Simulation summary

Crystal & Space group & System & Method & Remark & Isotropic hyperfine coupling constant a$_{iso}$ for ⁶³Cu [MHz] \\
\hline
c-boron nitride & - & Cu dopant on a B site, charge -1, spin 1/2, about Cs symmetry, nucleus: Cu with 4 N at 1.81 to 1.82 Å, part of the defect and with the most spin & PBEsol on HSE06 geometries & transition-metal guests' couplings missed their lab check; much of the isotropic part may be the PAW potential's error; the orbital term is left out, and may be large & -110 \\
monoclinic HfO$_{2}$ & P2$_{1}$/c, #14 & substitutional Zr impurity at the Hf site next to Cu in an interstitial position (Zr$_{Hf}$–Cu$_{i}$), charge +2, spin 1/2, about C1 symmetry, nucleus: Cu with 4 O at 1.90 to 1.91 Å and 2 Hf at 2.55 Å, part of the defect and with the most spin & PBEsol on HSE06 geometries & transition-metal guests' couplings missed their lab check; much of the isotropic part may be the PAW potential's error; the orbital term is left out, and may be large & -239 \\
ZnO & - & substitutional Cu impurity at the Zn site next to a substitutional Na impurity at the Zn site (Cu$_{Zn}$–Na$_{Zn}$), charge 0, spin 1, about Cs symmetry, nucleus: Cu with 4 O at 1.84 to 1.93 Å, part of the defect and with the most spin & DD-PBE0 on HSE06 geometries & transition-metal guests' couplings missed their lab check; much of the isotropic part may be the PAW potential's error; the orbital term is left out, and may be large & -266 \\
rutile SnO$_{2}$ & - & substitutional Cu impurity at the Sn site (Cu$_{Sn}$), charge 0, spin 3/2, about C2v symmetry, nucleus: Cu with 6 O at 1.92 to 2.08 Å, part of the defect and with the most spin & DD-PBE0 on HSE06 geometries & transition-metal guests' couplings missed their lab check; the ground state is unsure; much of the isotropic part may be the PAW potential's error; the orbital term is left out, and may be large & -200 \\
α-Al$_{2}$O$_{3}$ & R-3c, #167 & substitutional Ga impurity at the Al site next to Cu in an interstitial position (Ga$_{Al}$–Cu$_{i}$), charge 0, spin 1/2, about C3 symmetry, nucleus: Cu with 1 Ga at 2.10 Å, 6 O at 2.12 to 2.17 Å and 1 Al at 2.28 Å, part of the defect, 2.1 Å from the atom with the most spin & r2SCAN on HSE06 geometries & transition-metal guests' couplings missed their lab check; this charge is never the stable one; much of the isotropic part may be the PAW potential's error; the orbital term is left out, and may be large & 972 \\
quartz (SiO$_{2}$) & P3$_{2}$21, #154 & substitutional Hf impurity at the Si site next to Cu in an interstitial position (Hf$_{Si}$–Cu$_{i}$), charge +2, spin 1/2, about C1 symmetry, nucleus: Cu with 4 O at 1.89 to 2.24 Å, part of the defect and with the most spin & HSE06 hybrid DFT & transition-metal guests' couplings missed their lab check; much of the isotropic part may be the PAW potential's error; the orbital term is left out, and may be large & -1.76 \\